DFT (PBEsol) run on α-cristobalite SiO2(101) with 4.9 single silanols per nm², band of the N-N stretch of NH2 bonded to Hf and N (mixed with the wag of NH2 bonded to Hf and N; one mode per cell) at the reacting site after the step O-HfCl3* + N2H4 → O-HfCl2(NHNH2)* + HCl (earlier: HfCl4 binds at O-H and loses Cl as HCl), 1.6 nm² cell (remark: not checked against measurements; the product may have lower forms) finished: infrared intensity I_⊥ (per cell, field perpendicular to the surface plane) = 0.2 km/mol
r²SCAN+rVV10 run on (2×1)-reconstructed Si(100) surface with each dimer capped by one NH2 and one H and all NH2 on the same side of the row, band of the Mo-N stretch of NH bonded to Mo and Si (mixed with the Si-N stretch of NH bonded to Mo and Si; one mode per cell) at the reacting site after the step N-H* + MoO2Cl2 → N-MoO2Cl* + HCl, 1.2 nm² cell (remark: not checked against measurements; this method's intensities are noisy on Si and Ge, and weak ones by twofold or more; the product may have lower forms) finished: infrared intensity I_⊥ (per cell, field perpendicular to the surface plane) = 70 km/mol